Calculated properties

a-InGaZnO4 (cooling rate 270 K/ps), O atom (bonded to 2 In and 1 Zn; 3.66 Å from the defect) at an O vacancy with one H 3.6 Å away (charge -1; as H on metal; the missing O was bonded to 2 In and 1 Ga; the metals nearest to the vacant site are Zn at 1.5 Å, In at 1.9 Å, Zn at 2.1 Å, Zn at 2.6 Å and Ga at 3.0 Å) | r²SCAN (remark: not checked against measurements; a learned potential made the glass; metals trap two of the electrons, and in HSE06 such forms are almost never as stable as charge +1; includes a lasting rearrangement of the glass; without the cell's charged background, about 0.2 eV higher per unit of positive charge; with the core hole its sign may differ) | initial-state O 1s core-level shift (CLS) from the mean O binding energy in the defect-free film -0.04 eV | initial-state O 1s core-level binding energy shift relative to the same atom in the defect-free structure -0.02 eV
amorphous In-Ga-Zn oxide (In:Ga:Zn = 10:1:1), O atom (bonded to 1 In, 1 Ga and 1 Zn; to 3 In and 1 Zn without the defect; 2.58 Å from the defect) at an O vacancy (charge +2; the missing O was bonded to 2 In and 1 Ga; nearest metals Ga at 1.3 Å, In at 2.4 Å, In at 2.5 Å, Zn at 2.9 Å and In at 3.3 Å) | r²SCAN (remark: not checked against measurements; a learned potential made the glass; includes a lasting rearrangement of the glass; without the cell's charged background, about 0.2 eV higher per unit of positive charge; with the core hole its sign may differ) | initial-state O 1s core-level shift (CLS) from the mean O binding energy in the defect-free film -0.29 eV | initial-state O 1s core-level binding energy shift relative to the same atom in the defect-free structure -0.02 eV